DFT results

[r2SCAN+rVV10] Heusler AgAuZn₂(110) surface, 6.6 Å film: work function = 4.74 eV
[DFT (PBE)] AuCuSn8 in C222, (010) surface, 11.8 Å film: work function = 4.00 eV
[DFT (PBEsol)] La₂Sb(100) surface in I4/mmm, 4.6 Å film: work function = 2.78 eV
[DFT (r2SCAN)] Au₂Mn(001) surface in I4/mmm, 17.4 Å film: work function = 4.73 eV
[r2SCAN+rVV10] AgHg₂InY₄(11-20) surface in R-3m, 10.3 Å film: work function = 3.71 eV
[DFT (PBE)] iron rhodium, slab cut parallel to the (110) plane, about 8 Å thick: work function = 4.79 eV
[DFT (PBEsol)] GeP₂Si(010) surface in Cm, 5.2 Å film: work function = 5.08 eV
[DFT (PBEsol)] Ge₂PdPt(010) surface in Pmc2₁, 12.3 Å film: work function = 4.77 eV
[DFT (PBE)] Nb3Au2, (001) film, about 8 Å thick: work function = 4.73 eV
[DFT (PBEsol)] LiRh in P-6m2, (11-20) surface, 3.9 Å film: work function = 3.57 eV
[rev-vdW-DF2] NaCl-type yttrium antimonide(110) surface, 6.5 Å film: work function = 4.16 eV
[DFT (PBE)] molybdenum tetraphosphide(001) surface in C2/c, 10.8 Å film: work function = 4.83 eV
[DFT (PBE)] Fe3Ge in Pm-3m, (111) surface, 4.2 Å film: work function = 4.66 eV
[SCAN] BiSbSe₄Sn, point defect Ge_{Bi} in a sheet, 1 in 4 (remark: doubtful): work function = 5.52 eV
[DFT (PBEsol)] CeRu2Si2 in I4/mmm, (100) surface, 4.2 Å film: work function = 4.47 eV
[DFT (PBE)] ZrPtSe2Te2, Bi substituting for Te (next to 2 Pt and 1 Zr) in a sheet, 25% Bi (remark: doubtful): work function = 4.93 eV
[DFT (PBE)] GeRu₂Si(100) surface in P2₁, 14.3 Å film: work function = 4.61 eV
[DFT (LDA)] TiAl2, (001) film, about 12 Å thick, with Ge for the outermost Al: work function = 4.10 eV
[DFT (PBE)] AgLi₂Sn₂(001) surface in I4₁/amd, 5.0 Å film: work function = 3.28 eV
[DFT (PBE)] Al₃IrPt(11-20) surface in P3m1, 8.4 Å film: work function = 4.75 eV
[DFT (LDA)] Pb₂SSe(11-20) surface in R-3m, 6.5 Å film: work function = 4.67 eV
[DFT (PBEsol)] potassium hexafluororhodate(IV) in P-3m1, (10-10) facet, 9.9 Å film: work function = 5.27 eV
[DFT (PBE)] WC-type molybdenum phosphide(11-20) surface, 9.7 Å film: work function = 4.57 eV
[DFT (LDA)] Al₂CuNi(110) surface in P4/mmm, 6.2 Å film: work function = 4.80 eV